r2SCAN predicts that a Si dangling bond (backed by two Si and one O) with added O near the interface of HfSiO4 on Si(001) (0.6 Å into the Si from interface 2, the lower (001) face of Si against HfSiO4) (remark: one site in one model; the site was built around H, so may be tight; a lower structure may be missing; the passivant also bonds to other atoms; includes a wider rearrangement of the stack; not checked against measurements) has an energy change on passivation, with atoms exchanged with O2 molecules and the Fermi level at the centre of the silicon band gap (negative if energy is released) of -5.06 eV and a ΔE_pass for H2O → H2 passivation (exothermic < 0), E_F at midgap of Si of -2.57 eV.
r2SCAN predicts that a Ga dangling bond with three N back-bonds plus an added O atom near the interface between SiO2 and the polar faces of GaN (0.7 Å into the GaN from interface 1, the Ga face, (0001), of GaN against SiO2) (remark: one site in one model; the site was built around H, so may be tight; a lower structure may be missing; the passivant also bonds to other atoms; not checked against measurements) has an energy of reaction for passivation, with the atomic chemical potential fixed by O2 molecules and E_F at the centre of the GaN band gap (negative if energy is released) of -1.07 eV and a passivation reaction energy (negative if exothermic) from H2O, releasing H2 (Fermi level at mid-gap of GaN) of 1.41 eV.
r2SCAN+rVV10 gives (V_S + O) near the interface of monolayer MoS2 with an overlying amorphous Al2O3 film (1.5 Å into the monolayer MoS2 from interface 1) (remark: one site in one model; not checked against measurements) a passivation reaction energy (exothermic negative), exchanging atoms with O2 gas molecules, Fermi level at mid-gap of monolayer MoS2 of -4.33 eV and a passivation reaction energy (negative if exothermic) from H2O, releasing H2 (Fermi level at mid-gap of monolayer MoS2) of -1.84 eV.